First-principles data

HfAgGe₂ in P4/nmm, (100) surface, 5.8 Å thick
functional: r2SCAN meta-GGA
work function φ: 4.43 eV

Sc₂ZrPd in P4/mmm, (110) surface, 11.6 Å thick
functional: DFT (PBEsol)
work function φ: 3.56 eV

IrB₃ in P-6m2, (11-20) surface, 7.3 Å thick
functional: r2SCAN meta-GGA
work function φ: 5.51 eV

TaNiP in Pnma, (100) surface, 6.0 Å thick
functional: DFT (PBEsol)
work function φ: 4.99 eV

RbWCl₆ in R-3m, (11-20) surface, 9.5 Å thick
functional: r2SCAN meta-GGA
work function φ: 5.27 eV

Ni₅Ge in C2/m, (100) surface, 14.7 Å thick
functional: DFT (PBEsol)
work function φ: 4.60 eV

Y₂ScRh₃, film, in (010) orientation,, t_film ≈ 14 Å, surface ∥ parent {110}_cubic, outermost Rh → Ir
functional: optB88-vdW
work function φ: 3.76 eV

Sn4SSe7, Bi substituting for Se (site 7 of 7) in a sheet, 1 in 21
functional: r2SCAN+rVV10
remark: doubtful
work function φ: 5.79 eV